With r2SCAN meta-GGA, we obtain for Ba2ZnSi3 [Fmmm] a volume of 25.8 Å³ per atom.
With LAK, we obtain for Sr2ZnP2 [Cmc21] a formation energy of -1.09 eV per atom.
With r2SCAN+rVV10, we obtain for PbSbO2Br [Cmcm, #63] a volume of 19.6 Å³ per atom.
Calculations on RbRu2O5(OH) [Cm, #8] with r2SCAN+rVV10 yield a density of 4.28 g/cm³, an energy above competing phases of 32 meV/atom and a cohesive energy of 4.60 eV/atom.
Calculations on CeNH [R-3m, #166] with r2SCAN meta-GGA yield a density of 6.21 g/cm³, an energy above competing phases of 11 meV/atom and a cohesive energy of 4.89 eV/atom.
Calculations on ZrTaN [P4/nmm, #129] with r2SCAN meta-GGA yield a formation energy of -1.27 eV per atom.
With r2SCAN+U, we obtain for Na2CuNiO4 [P2/m] (remark: the magnetic order is undecided) a magnetic moment of 0.12 μB per atom.
Calculations on SiS2OF6 [P1, #1] with r2SCAN+rVV10 yield a density of 2.25 g/cm³, an energy above competing phases of 165 meV/atom and a cohesive energy of 4.11 eV/atom.
With r2SCAN meta-GGA, we obtain for K2NiF4-type Eu2TiO4 a density of 7.43 g/cm³, an energy above competing phases of -8 meV/atom, a cohesive energy of 6.28 eV/atom and a states at Fermi level of 0.37 per eV per atom.
With r2SCAN+rVV10, we obtain for NaAsSe2 [Cc, #9] a magnetic moment of 0.00 μB per atom.
With r2SCAN+U+rVV10, we obtain for Rb2MoCl4 [P4/mmm, #123] a largest atomic moment of 2.66 μB, a magnetisation of 0.00 T and a lead of parallel spins over the best other order of -70 meV per magnetic atom.
Calculations on Cs2Hg3Te4 [Pbcn, #60] (gap: HSE06, wavelength: 589, thickness: 500) with an independent-particle absorption spectrum (r2SCAN, shifted to HSE06's gap) yield a calculated height of the onset of absorption above the band gap of 0.06 eV, a refractive index at 589 nm of 3.39 and a birefringence at 589 nm of 0.353.
Calculations on cadmium titanate (CdTiO3) [R3c, #161] (gap: HSE06, wavelength: 589, thickness: 500) with r2SCAN with independent particles and HSE06's gap yield an electronic permittivity by independent particles of 5.18.
Calculations on HfPdGa [P-62c, #190] with DFT (PBE) yield a bulk modulus of 144 GPa.
With r2SCAN+rVV10, we obtain for cubic zinc indium sulfide [Fd-3m, #227] a formation energy of -0.84 eV per atom.
Calculations on B3AsS6 [R3, #146] with r2SCAN meta-GGA yield a density of 1.74 g/cm³ and a cohesive energy of 4.31 eV/atom.